First-principles data

HSE06 on r2SCAN+rVV10 geometries run on Pca2₁ Hf₀.₅Zr₀.₅O₂ with Sc on 12.5% and W on 6.25% of the cation sites, fully relaxed, one Hf₁₃Zr₁₃Sc₄W₂O₆₄ SQS, lowest unconstrained polarization switching pathway found for 32 f.u. finished: calculated energy gap (at the transition state) = 4.25 eV
DD-PBE0 on HSE06 geometries run on baddeleyite-type hafnium oxide, complex of Al incorporated on the Hf sublattice and W incorporated on the Hf sublattice, charge -1, spin 1, about C1 symmetry, nucleus: Al with 6 O at 1.85 to 2.12 Å, part of the defect, 3.35 Å from the atom with the most spin (remark: the sign means little, as η is near 1) finished: ²⁷Al nuclear quadrupole coupling constant (NQCC) = 2.52 MHz
HSE06 on r2SCAN geometries run on am-Ga₂O₃, H atom (of a hydroxyl; nearest O at 1.000 and 1.53 Å; its O has Ga at 1.90 Å (which has 5 O), Ga at 2.04 Å (6 O)) at interstitial H (charge -1; as a hydroxyl; nearest metals Ga at 2.4 Å, Ga at 2.4 Å, Ga at 2.6 Å, Ga at 2.6 Å and Ga at 2.6 Å) (remark: such values missed their lab check, which had only other elements; a learned potential made the glass; metals trap two of the electrons; includes a lasting rearrangement of the glass) finished: ²H quadrupole coupling C_Q (eQV_zz/h) = 0.181 MHz, EFG asymmetry parameter η = 0.03
ωB97M-V//ωB97X-D3(BJ) run on gas-phase dissociative electron attachment e⁻ + Ti(NMe2)3(OSiH3) → Ti(NMe2)3⁻ + SiH3O (remark: not checked against measurements; a ground state's spin is unsure) finished: thermochemical threshold Eth(0 K) = 5.20 eV
r2SCAN on r2SCAN+rVV10 geometries run on clean, distorted cubic TaN(100) surface, surface Ta atom (bonded to 5 N and H, and to C of the adsorbate; 0.6 Å below the adsorbate-free surface's top heavy atom) beside intact adsorbed AlMe2(OiPr), 0.65 nm⁻² coverage (remark: the thin slab distorts; the surface is metastable, as it has a lower form) finished: ground-state q_Bader(Ta) = 1.71 e, final-state Bader charge of Ta, including the core-hole charge = 1.20 e
DD-PBE0 on HSE06 geometries run on ordered Hf₀.₅Zr₀.₅O₂ in Pc, monoclinic, complex of Al incorporated on the Zr sublattice and Al incorporated on the Zr sublattice, polar orthorhombic phase, Hf and Zr in alternate (001) planes, charge -1, spin 1/2, about C1 symmetry, nucleus: Zr with 7 O at 2.04 to 2.32 Å, 3.55 Å from the atom with the most spin (remark: this charge is never the stable one; the isotropic part lacks core polarization) finished: ⁹¹Zr anisotropic hyperfine coupling constant b (A∥ = a + 2b) = -0.53 MHz
RPBE on rescaled r2SCAN geometries run on gold in Fm3̄m, cubic, free-standing (111) slab, 0.71 nm thick,, 3-atomic-layer slab, ordered H adsorption on the top side at a coverage of 6.8 × 10¹⁴ atoms/cm² finished: DOS(EF) normalised by the number of atoms in the conductor = 0.320 states/(eV atom)
DFT (r2SCAN) run on gallium nitride in P6₃mc, hexagonal, nitrogen recoil atom, wurtzite phase, primary knock-on atom with 4 Ga nearest neighbors, 192-atom simulation cell, T = 0 K, initial velocity along [0.11 0.08 -0.19 -1], 10° from the vector to a nearest neighbor, aimed 0.3 Å wide of the Ga atom 1.9 Å ahead, one 32.6 eV recoil event (remark: not checked against measurements) finished: stored energy of the relaxed damage = 8.18 eV
harmonic transition-state theory on optB88-vdW//rev-vdW-DF2 run on Co(CO)₃(NO)* ⟶ Co(CO)₂(NO)* + CO* on Al/Co-terminated CoAl(110) with a C₂H₅ areal density of 3.3 per nm², in-plane cell area 0.91 nm² (remark: the same calculation in rev-vdW-DF2 missed its lab check on clean surfaces' barriers; the saddle has no imaginary mode on a rigid slab; may be too fast, as any rise to the separated fragments isn't counted; further bonds break past the saddle) finished: log10 kf(200 °C) in s⁻¹ = 11.1, log10 kf(300 °C) in s⁻¹ = 11.4, log10 kf(400 °C) in s⁻¹ = 11.6, log10(sr) at 300 °C, with sr the reactive sticking coefficient without blocking by the layer = 0.0
DFT (r2SCAN) run on amorphous indium zinc oxide with an atomic In:Zn ratio of 1:2, O atom (bonded to 1 In and 2 Zn; 2.73 Å from the defect) at an O vacancy holding two H (charge 0; as two H on metals; the missing O was bonded to 2 In and 2 Zn; nearest metals Zn at 1.9 Å, In at 2.4 Å, Zn at 2.6 Å, In at 2.8 Å and Zn at 3.0 Å) (remark: such values missed their lab check; a learned potential made the glass) finished: electric quadrupole coupling constant C_Q of the O-17 nucleus = 3.60 MHz, EFG asymmetry parameter η = 0.28
DFT (LDA) run on perovskite CaTiO₃ with 1 Sc substituting for Ti and 1 H interstitial per 8 formula units, zero-stress geometry in P1, lowest-energy atomic arrangement found, axes chosen so that apc ≤ bpc ≤ cpc (remark: not checked against measurements; the cell is polar, so this may be a frozen ferroelectric's response; includes local shifts around the defects) finished: ionic contribution to the polarization based on formal charges = 7.7 μC/cm²
harmonic transition-state theory on RPBE//rev-vdW-DF2 run on reaction Ru(cymene)(tmm)* → Ru(cyclo[C(C(CH3)2)CHCHC(CH3)CHCH])(tmm)* + H* on Ru(0001) precovered with 5.0 O per nm², 1.59 nm² cell, cymene: p-cymene, tmm: trimethylenemethane (remark: any barrier to entering the layer is left out; may be too fast, as any rise to the separated fragments isn't counted) finished: log10(sr) at 300 °C, with sr the reactive sticking coefficient without blocking by the layer = -23.9
hybrid DFT (HSE06) run on zinc-blende ZnS in F-43m, Ti migration by the vacancy mechanism, path: the lowest for long-range travel, on Zn's site, paired with a vacancy of Zn, charge 0 (remark: a rival form or path lies close; not checked against measurements) finished: lowest principal value of the elastic dipole difference, saddle point minus orientation-averaged ground state (positive = expansive) = -1.5 eV, intermediate principal component of the activation elastic dipole, saddle point minus orientation-averaged ground state (positive if it expands the crystal) = 3.5 eV, ΔP_max, largest principal elastic dipole of the transition state after subtracting the orientation-averaged ground-state dipole (positive for dilatation of the crystal) = 4.7 eV
r2SCAN+rVV10 run on SiH₂Cl₂ on the bare 4H-SiC(112̄0) surface, coverage 0.93 × 10¹⁴ cm⁻², molecular state (remark: this method missed its lab check; at best metastable, as a reacted form is lower in r2SCAN+rVV10) finished: adsorption energy (negative if bound) = -0.75 eV
RPBE//rev-vdW-DF2 run on the reaction Co(iPr-dad)2(g) + 2 SiCl4(g) + 2 H2(g) → CoSi2(s) + 6 C2H4(g) + 4 HCN(g) + 8 HCl(g), iPr-dad: 1,4-diisopropyl-1,4-diazabutadiene (remark: this method missed its lab check, putting depositions too far uphill) finished: electronic contribution to the reaction energy = 11.98 eV, free energy of reaction, ΔGr, at 200 °C and a partial pressure of 1 bar for each gas = 0.81 eV, free energy of reaction, ΔGr, at 300 °C and a partial pressure of 1 bar for each gas = -1.25 eV, free energy of reaction, ΔGr, at 400 °C and a partial pressure of 1 bar for each gas = -3.31 eV
DFT (r2SCAN) run on amorphous mixed oxide of indium, gallium and zinc in the atomic proportions 3:2:1, Zn atom (neighbours O at 1.93, 1.99, 2.01 and 2.06 Å; nearest metal Ga at 2.86 Å), quenched sample no. 4, free of defects (remark: not checked against measurements; a learned potential made the glass) finished: initial-state contribution to the Zn 1s binding energy shift from the average over Zn atoms in the defect-free film = 0.15 eV
r2SCAN+rVV10 run on Zr(NMe2)4 adsorbed on bare Ti(0001), coverage 0.84 per nm², intact (remark: may include a change of the slab's magnetic state; the slab's magnetism is unchecked; the slab's magnetism is probably much exaggerated; at best metastable, as a reacted form is lower in r2SCAN+rVV10) finished: closest bonding distance of adsorbate Zr to surface Ti = 2.86 Å, closest bonding distance of adsorbate H to surface Ti = 2.20 Å, closest bonding distance of adsorbate N to surface Ti = 2.12 Å, largest change in Zr-N bond length on adsorption = 0.228 Å, largest change in C-N bond length on adsorption = 0.032 Å, largest change in C-H bond length on adsorption = 0.031 Å
optB88-vdW//rev-vdW-DF2 run on the reaction Al(C2H5)I* → AlI* + C2H5* on Al/Cu-terminated η2-CuAl(001) (axes b < c < a) (remark: this method puts whole depositions too far uphill) finished: ΔE_rxn (species adsorbed separately) = -0.15 eV
DFT (LDA) run on bilayer of GaSe-type Ga2SSe (S-Ga-Ga-Se from the bottom) on ZrS2 in AbC BccB stacking, registry given bottom first, anions in caps, strained to a shared lattice constant a (remark: not checked against measurements) finished: energy relative to AbC AbbA stacking = 25.16 meV per unit cell, interlayer distance between facing atomic planes = 2.984 Å, electrostatic potential step Δφ across the slab (vacuum above minus below) = 262.9 mV, wavenumber of the rigid-layer shear mode = 12.8 1/cm, interlayer breathing frequency ωLB in the rigid-layer model = 33.8 1/cm
DFT (r2SCAN) run on amorphous indium gallium oxide with an atomic In:Ga ratio of 1:2, O atom (bonded to 1 In and 2 Ga at 1.86 to 2.32 Å), quenched sample no. 6, free of defects (remark: such values missed their lab check; a learned potential made the glass) finished: electric quadrupole coupling constant C_Q of the O-17 nucleus = -4.66 MHz, EFG asymmetry parameter η = 0.43
DFT (r2SCAN) run on S_C–H complex near the SiO₂/4H-SiC(112̄0) interface, site 2.2 Å into 4H-SiC from slab interface 1 (remark: one site in one model; one charge is only metastable; includes a wider rearrangement of the stack; the same calculation in HSE06 missed its lab check) finished: +2/+1 CTL referenced to the 4H-SiC VBM = -0.15 eV
r2SCAN+rVV10 run on tetragonal (P42/nmc) ZrO2 with uncompensated vacancies on 3.12% of the O sites, clamped to the polar phase's (001) plane at -2% biaxial strain, in its own lowest orientation, Zr32O62 cell finished: mean biaxial stress (tension positive) = -6.9 GPa
rev-vdW-DF2 run on CH₂CCHN* → CH₂CCN* + H* on Al/Cu-terminated θ-CuAl₂(101) (remark: not checked against measurements; the surface itself rearranges) finished: ΔE_rxn (species adsorbed separately) = 0.74 eV
PBEsol ΔSCF on r2SCAN+rVV10 geometries run on (0001)-oriented β-Si₃N₄ with surface concentrations of 6.0 × 10¹⁴ OH/cm² and 6.0 × 10¹⁴ NH/cm², surface N atom (bonded to 2 H and 2 Si; donating 2 H bonds to O; 1.3 Å below the adsorbate-free surface's top heavy atom) beside intact adsorbed AlCl3, 0.67 nm⁻² coverage (remark: its lab check passed, but had no case like this; the surface is metastable, as it has a lower form; a bond of the surface opens) finished: BE(N 1s) relative to E_vac of the surface prior to adsorption (single-line experimental calibration) = 405.50 eV, nitrogen 1s core-electron binding energy shift (ΔCEBE) from the same level in the substrate = 2.59 eV